Computed values

At the PBEsol level, GeO8SnTi2 (Cmmm) shows a volume of 10.6 Å³/atom.

According to r2SCAN+D3(BJ), S4Se2Sn2Zr (P3m1) (under an applied pressure of 1 GPa) has a lowest optical phonon at the zone centre (negative if imaginary) of 25.11 cm⁻¹.

According to r2SCAN, S2SeZn3 (I-4m2) (-1% (100) biaxial strain) has a lattice constant c of 16.28 Å, a density of 4.621 g/cm³, a mean distance to the nearest neighbour of 2.347 Å, a shortest distance from Se to its first shell of neighbours of 2.418 Å, a longest distance from Se to its first shell of neighbours of 2.423 Å and a strain normal to the (100) plane of 0.777 %.

According to r2SCANh, Al4AsNP2 (Pm) has a volume of 17.9 Å³/atom.

At the HSE06 level, In2Al3As5 (I-4m2) (at 1 GPa) shows a lowest optical phonon at the zone centre (negative if imaginary) of 50.85 cm⁻¹.

At the r2SCAN level, CuNiZr4 (Cmmm) (remark: without LO-TO splitting) shows a highest zone-center phonon frequency of 223 cm-1.

According to r2SCAN, InAuI2 (C2/m) has a density of 5.823 g/cm³, a mean distance to the nearest neighbour of 2.684 Å, a lattice constant a of 10.66 Å, a lattice constant b of 6.159 Å, a lattice constant c of 5.882 Å and a β of the conventional cell of 123.3 °.

According to PBEsol, Ra2SrSeS2 (C2/c) (remark: doubtful) has a mean electron effective mass of 0.42 m_e.

At the PET-MAD-S 1.6 (machine-learned potential) level, AsBaBrSr (R3m) shows a volume of 35.9 Å³/atom.

At the HSE06 level, BGaNP (P3m1) (under an applied pressure of 6 GPa) shows a computed smallest direct gap of 1.584 eV.

At the LDA level, IrPt (Pmma) (lattice fixed to that of CoPt) (remark: doubtful) shows a mean Fermi velocity of 3.630 10⁵ m/s.

At the PBEsol level, AlSc2Si (Pmma) shows a formation energy of -0.55 eV/atom.

According to r2SCAN, Cl6Cs2KRh (Fm-3m) has a volume of 30.1 Å³/atom.

At the LDA level, F2OSe (P1) (under an applied pressure of 3 GPa) shows a computed smallest direct gap of 3.346 eV.

According to HSE06, ordered Ta0.5Nb2.5Si2 (P4/m) has a volume of 15.7 Å³/atom.

At the PBEsol level, Ga2In2S3Se2Te (P1) (remark: doubtful) shows a hole mass (harmonic mean over directions) of 1.079 m_e.